DFT results

DFT (PBEsol) predicts that AuAgLu2Ba2Se2Te4 (No. 38) has a volumetric mass density of 7.828 g/cm^3, a mean NN distance of 2.806 angstrom, a cell parameter a of 10.75 angstrom, a length of lattice vector b of 4.336 angstrom, a lattice constant c of 14.55 angstrom and an average distance from the Lu site to its 10 nearest neighbors of 3.184 angstrom.
DFT (r2SCAN) gives Ga2AgZr (No. 123) a volumetric mass density of 8.024 g/cm^3, a mean NN distance of 2.887 angstrom, a cell parameter a of 4.212 angstrom, a lattice constant c of 3.948 angstrom and an average distance from the Ga site to its 12 nearest neighbors of 2.917 angstrom.
DFT (r2SCAN) predicts that Ga4AlP3NSb (Cm) has a volumetric mass density of 4.541 g/cm^3, a mean NN distance of 2.221 angstrom, a cell parameter a of 19.86 angstrom, a length of lattice vector b of 3.814 angstrom, a lattice constant c of 5.357 angstrom and a conventional-cell β of 105.5 °.
DFT (r2SCAN) predicts that TiAg2Sb (P4/mmm) has a volumetric mass density of 8.609 g/cm^3, a mean NN distance of 2.834 angstrom, a cell parameter a of 4.007 angstrom, a lattice constant c of 4.629 angstrom and an average distance from the Ag site to its 12 nearest neighbors of 2.985 angstrom.